Calculations on a sheet of TiZrTaSe6 [R3] (1 layer) with MGGAC yield an E$_{vac}$ − E$_{F}$ of 5.36 eV.